Q: What does the study of adsorption in HSE06+D4 (starting from r²SCAN's structures) give for the (110) surface of KCuO [I4/mmm]?
A: The energy of adsorption of CO from the D4-corrected HSE06 hybrid functional is -1.26 eV.

Task: estimate the the study of adsorption in HSE06+D4 (starting from r²SCAN+rVV10's structures) result for the (102) surface of chalcopyrite CdSnP2 [I-42d].
Answer: energy of adsorption of CO from the D4-corrected HSE06 hybrid functional -1.07 eV

Q: What does the study of adsorption in HSE06+D4 (starting from r²SCAN's structures) give for an InGa<sub>2</sub>N<sub>3</sub>(110) slab [Cmc2<sub>1</sub>] (slab: large)?
A: The energy of adsorption of CO from the D4-corrected HSE06 hybrid functional is -1.09 eV.

Task: estimate the the study of adsorption in HSE06+D4 (starting from r²SCAN+rVV10's structures) result for a GaPSe<sub>2</sub>S<sub>2</sub>(100) slab [P2<sub>1</sub>/c] (slab: large).
Answer: energy of adsorption of CO from the D4-corrected HSE06 hybrid functional -0.14 eV

Q: What does the study of adsorption in HSE06+D4 (starting from r²SCAN+rVV10's structures) give for a CdZnS<sub>2</sub>(112) slab [P-4m2]?
A: The energy of adsorption of CO from the D4-corrected HSE06 hybrid functional is -0.38 eV.

Q: What does the study of adsorption in HSE06+D4 (starting from r²SCAN's structures) give for a B19 MoRh(001) slab?
A: The energy of adsorption of CO from the D4-corrected HSE06 hybrid functional is -1.87 eV.

Task: estimate the the study of adsorption in HSE06+D4 (starting from r²SCAN's structures) result for a Bi<sub>3</sub>TaO<sub>7</sub>(011) slab [C222<sub>1</sub>].
Answer: energy of adsorption of CO from the D4-corrected HSE06 hybrid functional -0.36 eV

Task: estimate the the study of adsorption in HSE06+D4 (starting from r²SCAN+rVV10's structures) result for the (11-20) surface of RbTaI6 [R-3].
Answer: energy of adsorption of CO from the D4-corrected HSE06 hybrid functional -0.25 eV

Task: estimate the the study of adsorption in HSE06+D4 (starting from r²SCAN+rVV10's structures) result for a SiTeS(10-1) slab [C2/m] (slab: large).
Answer: energy of adsorption of CO from the D4-corrected HSE06 hybrid functional -0.14 eV

Task: estimate the the study of adsorption in HSE06+D4 (starting from r²SCAN+rVV10's structures) result for the (112) surface of MgZnTe2 [P-4m2].
Answer: energy of adsorption of CO from the D4-corrected HSE06 hybrid functional -0.52 eV

Q: What does the study of adsorption in HSE06+D4 (starting from r²SCAN+rVV10's structures) give for an AgTa<sub>2</sub>Te<sub>4</sub>(001) slab [Pm] (slab: large)?
A: The energy of adsorption of CO from the D4-corrected HSE06 hybrid functional is -0.58 eV.

Task: estimate the the study of adsorption in HSE06+D4 (starting from r²SCAN+rVV10's structures) result for a patronite vanadium tetrasulfide(10-1) slab.
Answer: energy of adsorption of CO from the D4-corrected HSE06 hybrid functional -0.19 eV

Task: estimate the the study of adsorption in HSE06+D4 (starting from r²SCAN+rVV10's structures) result for a Zn<sub>4</sub>TeSe<sub>3</sub>(11-20) slab [R3m].
Answer: energy of adsorption of CO from the D4-corrected HSE06 hybrid functional -0.39 eV

Q: What does the study of adsorption in HSE06+D4 (starting from r²SCAN's structures) give for a Hf<sub>4</sub>CN(110) slab [Imma]?
A: The energy of adsorption of CO from the D4-corrected HSE06 hybrid functional is -4.498 eV.

Q: What does the study of adsorption in HSE06+D4 (starting from r²SCAN's structures) give for the (110) surface of Li2InAlTe4 [I-4]?
A: The energy of adsorption of CO from the D4-corrected HSE06 hybrid functional is -0.51 eV.

Task: estimate the the study of adsorption in HSE06+D4 (starting from r²SCAN's structures) result for a MgSnP<sub>2</sub>(001) slab [I-42d] (slab: large).
Answer: energy of adsorption of CO from the D4-corrected HSE06 hybrid functional -0.40 eV

Task: estimate the the study of adsorption in HSE06+D4 (starting from r²SCAN+rVV10's structures) result for the (010) surface of LiBiO2 [Ibam].
Answer: energy of adsorption of CO from the D4-corrected HSE06 hybrid functional -0.20 eV

Task: estimate the the study of adsorption in HSE06+D4 (starting from r²SCAN's structures) result for a TaVO<sub>5</sub>(100) slab [Pnma].
Answer: energy of adsorption of CO from the D4-corrected HSE06 hybrid functional -0.56 eV

Task: estimate the the study of adsorption in HSE06+D4 (starting from r²SCAN's structures) result for a La<sub>3</sub>Pt<sub>2</sub>Si<sub>3</sub>(001) slab [Cmcm].
Answer: energy of adsorption of CO from the D4-corrected HSE06 hybrid functional -2.551 eV

Q: What does the study of adsorption in HSE06+D4 (starting from r²SCAN's structures) give for a ZrCu<sub>2</sub>Zn(110) slab [Fm-3m]?
A: The energy of adsorption of CO from the D4-corrected HSE06 hybrid functional is -2.67 eV.

Q: What does the study of adsorption in HSE06+D4 (starting from r²SCAN's structures) give for a MgZnSe<sub>2</sub>(010) slab [Pmn2<sub>1</sub>]?
A: The energy of adsorption of CO from the D4-corrected HSE06 hybrid functional is -0.37 eV.

Q: What does the study of adsorption in HSE06+D4 (starting from r²SCAN's structures) give for a Sr<sub>2</sub>Rh<sub>3</sub>Sn(10-11) slab [R-3m]?
A: The energy of adsorption of CO from the D4-corrected HSE06 hybrid functional is -2.93 eV.

Q: What does the study of adsorption in HSE06+D4 (starting from r²SCAN+rVV10's structures) give for a MgHgTe<sub>2</sub>(11-20) slab [R3m]?
A: The energy of adsorption of CO from the D4-corrected HSE06 hybrid functional is -0.51 eV.

Q: What does the study of adsorption in HSE06+D4 (starting from r²SCAN's structures) give for a LuZr<sub>5</sub>Ge<sub>4</sub>(001) slab [P4/m]?
A: The energy of adsorption of CO from the D4-corrected HSE06 hybrid functional is -4.698 eV.